Crystal, Symmetry, System, Functional, Remark, Result
AgC2N2H4S, P-1, "neutral H vacancy (site 1 of 4), 60-atom cell", DFT (r2SCAN), -, M_tot per cell 1 μB; largest local spin magnetic moment μ_spin 0.221 μB
Y2CuSe, P21/m, "neutral Y interstitial, 32-atom cell, from the pure elements", DFT-PBEsol, -, formation energy E_f 3.42 eV
MnBiSe2Br, Pnma, "(010) surface, 8.0 Å film", DFT-PBEsol, not the ground state, electron affinity (EA) 4.29 eV
ordered MgHf0.5Zr0.5Rh2, P4/mmm, "point defect Ti(Hf), 1 in every 4 substituted", DFT (r2SCAN), -, lattice parameter a 4.471 Å; cell parameter along the c axis 6.331 Å; average distance from the dopant site to its 8 nearest neighbors 2.689 Å; change in cell volume per atom -1.043 %
Y2PdAuAl4, Amm2, "(010) surface, 10.9 Å film", SCAN+rVV10, doubtful: it includes the strain energy of another functional's geometry, surface energy σ 1.73 J m⁻²
IrRaNaH6, F-43m, "(110)-oriented surface, d_slab = 5.6 Å", DFT-PBEsol, -, surface energy σ 0.34 J m⁻²
Mg2Ga5, I4/mmm, "neutral Ga vacancy (8-fold site), 28-atom cell", DFT (r2SCAN), -, density of states within about 0.4 eV of the Fermi energy 0.287 states/eV per atom
IrTa, Pmma, "point defect Sb(Ta) (site 1 of 2), 1 in every 12 substituted", hybrid DFT (HSE06), -, density of states within about 0.4 eV of the Fermi energy 0.575 states/eV per atom
ZnAg4Ca5, P4/mmm, "(101)-oriented surface, d_slab = 7.2 Å", PET-OMat-S (machine-learned potential), -, surface energy σ 0.61 J m⁻²
Ga2RuCa, Pnma, "(100)-oriented surface, d_slab = 11.0 Å", hybrid DFT (HSE06), doubtful, vacuum work function 4.11 eV
HfZrSn2S8, P2/m, -, HSE06+D3(BJ), -, computed bandgap energy 0.81 eV
NiPtHf2Si2, R3m, "(11-20)-oriented surface, d_slab = 4.2 Å", r2SCAN+rVV10, -, computed bandgap energy 0.15 eV
rubidium hexabromotellurate(IV), I4/m, "(101)-oriented surface, d_slab = 12.4 Å", HSEsol, doubtful: it includes the strain energy of another functional's geometry, surface energy σ 0.05 J m⁻²
Ga2Ta4C, Pbam, -, MACE-MPA-0 (machine-learned potential), -, modulus of rigidity (Hill average) 73.74 GPa; Young's modulus (Voigt–Reuss–Hill average) 193.6 GPa; νH 0.313; longitudinal sound velocity vl (polycrystalline) 4.537 km s⁻¹; polycrystalline transverse sound velocity 2.369 km s⁻¹; elastic Debye temperature θD 314.4 K
Pb3S2I2, -, "thin (110)-oriented layer, approximately 12 Å thick, indexed in the ordered unit cell, with Sn on the outermost Pb sites", HSEsol, -, electron affinity (EA) 3.64 eV
AuNi, P4/nmm, "(001)-oriented surface, d_slab = 20.8 Å", r2SCAN+rVV10, doubtful, vacuum work function 4.99 eV
Rh2YAs2, P4/nmm, -, MS1, -, density of states within about 0.2 eV of the Fermi energy 0.558 states/eV per atom
BaO3, Aea2, "point defect P(O) (5-fold site), dopant: P, 4.17%", DFT-PBEsol, -, M_tot per cell 1 μB; largest local spin magnetic moment μ_spin 0.109 μB
Cu3Ag3P2S8, P1, "point defect Pb(Ag) (site 3 of 3), 1 in every 6 substituted", PBE0, -, computed energy of the lowest unoccupied state relative to the highest occupied state 1.502 eV; M_tot per cell 1 μB; largest local spin magnetic moment μ_spin 0.204 μB
Co4WTi5, P4/mmm, -, SevenNet-l3i5 (machine-learned potential), -, elastic constant C44 15.13 GPa; νH 0.435; longitudinal sound velocity vl (polycrystalline) 4.962 km s⁻¹; polycrystalline transverse sound velocity 1.679 km s⁻¹; elastic Debye temperature θD 237.3 K
Bi3Sr2Ba2LiO12, Fmmm, -, MACE-MPA-0+D3(BJ) (machine-learned potential), doubtful: the cell and its end members may not have kept one structure, "E_mix (ref. LiBa4Bi3O12 and LiSr4Bi3O12, both Im-3m) -0.885 meV per atom"
GaBAs2, P3m1, "point defect Se(As) (site 3 of 6), 1 in every 24 substituted", DFT (r2SCAN), "doubtful: the moment doesn't fit the electron count, so bands are partly filled on this k-mesh", computed energy of the lowest unoccupied state relative to the highest occupied state 0.000 eV
ordered MoS0.25Se0.75Te, P1, "point defect Se(Te)^{×} (site 1 of 4), 24-atom supercell", SCAN+rVV10, -, computed largest eigenvalue gap in the neighborhood of the Fermi level 0.604 eV; computed energy of the lowest unoccupied state relative to the highest occupied state 0.604 eV
MgSr2PoO6, C2/m, "point defect Br(Po), 1 in every 4 substituted", vdW-DF2, -, M_tot per cell 0.927 μB; largest local spin magnetic moment μ_spin 0.107 μB
ordered Ba0.5Sr0.5Rh3Zn2, P6/mmm, -, hybrid DFT (HSE06), -, computed bandgap energy 0.00 eV
PtRbCsC2, P3m1, "(11-20)-oriented surface, d_slab = 11.0 Å", MS2, doubtful: it includes the strain energy of another functional's geometry, surface energy σ 0.29 J m⁻²
CsRb4Br5, I4/mmm, "(110) surface, 3.5 Å film", DFT-PBEsol, -, computed bandgap energy 4.18 eV
Ru, R-3m, "neutral Ru vacancy (site 2 of 2), 36-atom cell", hybrid DFT (HSE06), -, density of states within about 0.4 eV of the Fermi energy 0.719 states/eV per atom
delafossite LaCuO2, R-3m, "Ga substituting for Cu, 1 in 8", hybrid DFT (HSE06), -, computed largest eigenvalue gap in the neighborhood of the Fermi level 2.206 eV; computed energy of the lowest unoccupied state relative to the highest occupied state 2.206 eV
Ge5Si4C, R3m, "(11-20) surface, 5.7 Å film", PET-OMat-S (machine-learned potential), -, surface energy σ 0.69 J m⁻²
Ni2Pt3Co2Fe, P4mm, "(110)-oriented surface, d_slab = 7.6 Å", DFT-PBEsol, -, total magnetic moment per atom 1.10 μB/atom
ZrTaSi, P-62m, -, r2SCAN+SOC, -, volume 17.9 Å3/atom